* ordered Sn$_{0.5}$Si$_{0.5}$O$_2$ (Pmmm, no. 47): rigid-ion Morse (force field) (remark: without LO-TO splitting) ω$_{max}$(Γ) 989 cm⁻¹
* Hf$_2$TiVN (P4/mmm, no. 123): HSE (remark: without LO-TO splitting) ω$_{max}$(Γ) 619 cm⁻¹
* BaAu$_2$Te$_2$ (I4/mmm, no. 139): GGA-PBEsol (remark: without LO-TO splitting) ω$_{max}$(Γ) 131 cm⁻¹
* CaInSeS (R3m, no. 160): GGA-PBEsol (remark: without LO-TO splitting) ω$_{max}$(Γ) 221 cm⁻¹
* V$_5$Ru (Cmmm, no. 65), (100) plane strained biaxially by +1.5%: PET-OMAD-S (machine-learned potential) (remark: without LO-TO splitting) ω$_{max}$(Γ) 300 cm⁻¹
* MgLaAl$_2$ (P4/mmm, no. 123): optPBE-vdW (remark: without LO-TO splitting) ω$_{max}$(Γ) 220 cm⁻¹
* ZrZnAl$_2$ (P4/mmm, no. 123): PET-OMAD-S (machine-learned potential) (remark: without LO-TO splitting) ω$_{max}$(Γ) 318 cm⁻¹
* IrNiCu (I4mm, no. 107), under 10 GPa pressure: HSE (remark: without LO-TO splitting) ω$_{max}$(Γ) 285 cm⁻¹
* ordered Al$_2$S$_2$Te$_{0.5}$Se$_{0.5}$ (Imm2, no. 44): GGA-PBEsol (remark: without LO-TO splitting) ω$_{max}$(Γ) 488 cm⁻¹
* KAg3ZrSe4 (P-43m): HISS (remark: without LO-TO splitting) ω$_{max}$(Γ) 290 cm⁻¹
* Na$_2$Al$_2$OSe$_3$ (C2, no. 5): HSE (remark: without LO-TO splitting) ω$_{max}$(Γ) 793 cm⁻¹
* Ga$_2$AlBP$_4$ (P3m1, no. 156), (10$\bar{1}$0) plane strained biaxially by +3%: HSE (remark: without LO-TO splitting) ω$_{max}$(Γ) 675 cm⁻¹
* Hf$_2$N$_2$Se (P6$_3$/mmc, no. 194), (0001) plane strained biaxially by +1.5%: HSE (remark: without LO-TO splitting) ω$_{max}$(Γ) 671 cm⁻¹
* trilithium bismuthide (Li$_3$Bi) (P6$_3$/mmc, no. 194): GGA-PBEsol (remark: without LO-TO splitting) ω$_{max}$(Γ) 405 cm⁻¹
* silver astatide (AgAt) (F$\bar{4}$3m, no. 216): PET-MAD-S 1.6 (machine-learned potential) (remark: without LO-TO splitting) ω$_{max}$(Γ) 88 cm⁻¹
* TiCu$_2$ (P4/nmm, no. 129): PET-MAD-S 1.6 (machine-learned potential) (remark: without LO-TO splitting) ω$_{max}$(Γ) 300 cm⁻¹
* NaLi$_2$BiBr$_6$ (R$\bar{3}$, no. 148), (0001) plane strained biaxially by +2.25%: r²SCAN (remark: without LO-TO splitting) ω$_{max}$(Γ) 236 cm⁻¹
* vanadium(IV) telluride (VTe$_2$) (P6$_3$mc, no. 186): HSE06+D3(BJ) (remark: doubtful; without LO-TO splitting) ω$_{max}$(Γ) 268 cm⁻¹
* KBrCl2 (P63/mmc): DFT-LDA (remark: without LO-TO splitting) ω$_{max}$(Γ) 314 cm⁻¹
* Hf$_2$ZrTa$_3$Ti$_6$ (Cmmm, no. 65), with the lattice vectors of Hf$_2$ZrTa$_3$Mn$_6$: PET-OMat-S (machine-learned potential) (remark: without LO-TO splitting) ω$_{max}$(Γ) 283 cm⁻¹
* Ca$_4$Cu$_3$AuGa$_2$ (Cm, no. 8): r²SCAN (remark: without LO-TO splitting) ω$_{max}$(Γ) 212 cm⁻¹
* CrB-type YSi (Cmcm): r²SCAN (remark: without LO-TO splitting) ω$_{max}$(Γ) 335 cm⁻¹
* PdAlSb (F$\bar{4}$3m, no. 216), with the lattice vectors of NiAlSb: optPBE-vdW (remark: without LO-TO splitting) ω$_{max}$(Γ) 258 cm⁻¹
* Co$_4$ZrTaSi$_4$ (Cmmm, no. 65), (001) plane strained biaxially by -1.6%: PET-MAD-S 1.6 (machine-learned potential) (remark: without LO-TO splitting) ω$_{max}$(Γ) 576 cm⁻¹
* MgVFe$_4$ (F$\bar{4}$3m, no. 216): GGA-PBEsol (remark: doubtful; without LO-TO splitting) ω$_{max}$(Γ) 409 cm⁻¹
* L12 Mn$_3$Pt: HSE (remark: doubtful: the cells may differ in a second way, such as a distortion that only some of them made, so their differences needn't come from the stated change; without LO-TO splitting) ω$_{max}$(Γ) 257 cm⁻¹
* Nb$_2$MoZn (P4/mmm, no. 123), uniaxial strain ε = -1.5% along [110]: BEEF-vdW (remark: without LO-TO splitting) ω$_{max}$(Γ) 246 cm⁻¹
* ScAs$_3$Se$_4$Te$_2$ (Cm, no. 8): rVV10 (remark: without LO-TO splitting) ω$_{max}$(Γ) 251 cm⁻¹
* Y3Sb2Te (P-3m1): SevenNet-0 (machine-learned potential) (remark: without LO-TO splitting) ω$_{max}$(Γ) 141 cm⁻¹
* MgSn$_4$Se$_5$ (R$\bar{3}$m, no. 166): r²SCAN (remark: without LO-TO splitting) ω$_{max}$(Γ) 232 cm⁻¹
* SrRuTeO$_6$ (P312, no. 149), under uniaxial strain of -2.4% in the [0001] direction, other dimensions fixed: HSE (remark: without LO-TO splitting) ω$_{max}$(Γ) 705 cm⁻¹
* BaS2O6 (R3), on the lattice of CaS2O6: rVV10 (remark: without LO-TO splitting) ω$_{max}$(Γ) 1158 cm⁻¹